Calculated properties

When ordered Si₂.₅Ge₀.₅C₂ in Imm2 (-3% uniaxial strain along [010]) is calculated with rev-vdW-DF2, the density of states within about 0.2 eV of the Fermi level is 0.071 states/eV per atom. When PdPtGeSi in Pm (+1% biaxial strain in the (001) plane) is calculated with rVV10, the density of states within about 0.2 eV of the Fermi level is 0.249 states/eV per atom. When NbMo3 in Cmmm (+2% uniaxial strain along [010]) is calculated with optB88-vdW, the density of states within about 0.2 eV of the Fermi level is 0.535 states/eV per atom, the mean Fermi velocity is 7.051 10⁵ m/s, the energy relative to the unstrained cell is 4.767 meV/atom and the uniaxial stress, positive in tension is 4.700 GPa. We ran DFT-r2SCAN on ordered Hf₀.₅Ti₀.₅Si in P2₁/m (+1.2% biaxial strain in the (001) plane) and found that its density of states within about 0.2 eV of the Fermi level is 0.253 states/eV per atom, its energy relative to the unstrained cell is 3.997 meV/atom and its mean in-plane stress, positive in tension is 3.460 GPa. We ran DFT-r2SCAN on PdNiGe₂ in Pmn2₁ (+1% uniaxial strain along [001]) and found that its density of states within about 0.2 eV of the Fermi level is 0.311 states/eV per atom, its energy relative to the unstrained cell is 0.521 meV/atom and its uniaxial stress, positive in tension is 1.164 GPa. We ran DFT-PBE on bcc In and found that its density of states within about 0.2 eV of the Fermi level is 0.486 states/eV per atom, its mean Fermi velocity is 14.19 10⁵ m/s, its elastic constant C11 is 33.24 GPa, its elastic constant C12 is 33.90 GPa and its elastic constant C44 is 8.57 GPa. When LuCoMnO₄ in R3m is calculated with DFT-r2SCAN (remark: doubtful), the density of states within about 0.2 eV of the Fermi level is 0.043 states/eV per atom and the spin polarisation near the Fermi level is 99.98 %. We ran DFT (LDA) on In₂NAs in P3m1 (on the lattice of In2NP) and found that its density of states within about 0.2 eV of the Fermi level is 0.164 states/eV per atom and its mean Fermi velocity is 4.052 10⁵ m/s. When In₂MnFeO₆ in P6̄m2 (+1.12% shear strain between [0001] and [1-100]) is calculated with DFT-PBE (remark: doubtful), the density of states within about 0.2 eV of the Fermi level is 0.129 states/eV per atom and the spin polarisation near the Fermi level is -21.19 %. When BaRu2P2 in I4/mmm is calculated with LAK, the density of states within about 0.2 eV of the Fermi level is 0.329 states/eV per atom. When VWN₂ in Pmm2 (-1.6% uniaxial strain along [001]) is calculated with DFT-r2SCAN, the density of states within about 0.2 eV of the Fermi level is 0.461 states/eV per atom, the mean Fermi velocity is 4.069 10⁵ m/s, the energy relative to the unstrained cell is 4.791 meV/atom and the uniaxial stress, positive in tension is -10.06 GPa. When Au₂AgSn in P6̄m2 (+1.6% biaxial strain in the (0001) plane, other dimensions held) is calculated with r²SCAN+rVV10, the density of states within about 0.2 eV of the Fermi level is 0.510 states/eV per atom and the mean Fermi velocity is 7.581 10⁵ m/s. We ran DFT-PBE on LiCaPb₂ in F4̄3m and found that its density of states within about 0.2 eV of the Fermi level is 0.455 states/eV per atom and its mean Fermi velocity is 6.209 10⁵ m/s. We ran DFT-PBEsol on CoNiGeSi in P2₁ (+3.6% uniaxial strain along [010]) and found that its density of states within about 0.2 eV of the Fermi level is 0.499 states/eV per atom. When ordered Ba₀.₇₅Ca₀.₂₅ in P6₃/mmc is calculated with DFT-PBEsol, the density of states within about 0.2 eV of the Fermi level is 1.304 states/eV per atom. We ran DFT-PBEsol on L12 PdPt₃ and found that its density of states within about 0.2 eV of the Fermi level is 1.732 states/eV per atom, its mean Fermi velocity is 3.244 10⁵ m/s, its shear modulus (Hill average) is 72.32 GPa, its Young's modulus (Hill average) is 199.2 GPa, its elastic constant C11 is 337.4 GPa and its elastic constant C12 is 236.7 GPa.